DFT results

* hydroxylated m-HfO2(-111) (2.3 terminal OH nm⁻², 2.3 bridging OH nm⁻²), reaction O-SiH(NMe2)2* + H2O → O-SiH(NMe2)(OH)* + HNMe2 (co-reactant's ligand exchange; following O-H* + SiH(NMe2)3 → O-SiH(NMe2)2* + HNMe2; the grafted Si is bonded to one O of the surface), 1.31 nm² surface cell: r2SCAN+rVV10 (remark: not checked against measurements; includes a rearrangement after desorption; the by-product is still bonded) ΔE_des (gaseous product) -0.18 eV
* (0001)-oriented α-Al2O3 with its surface hydroxylated to 15.3 bridging OH per nm², Ni atom (in C5H5Ni; bonded to 5 C, and to 3 O of the surface) of the adsorbed product of the step O-H* + NiCp2 → O-Ni(C5H5)* + CpH, surface coverage 0.73 nm⁻²: r2SCAN ΔSCF on r2SCAN+rVV10 geometries (remark: its lab check passed, but had no case like this; its calibration, in a metal, may not carry over; the product may have lower forms; about the mean of a spin-split line; functionals disagree widely; less sure for a transition metal in a compound) Ni 2p3/2 core-level binding energy (CLBE, from the surface's pre-adsorption vacuum level, aligned to one measured peak) 858.07 eV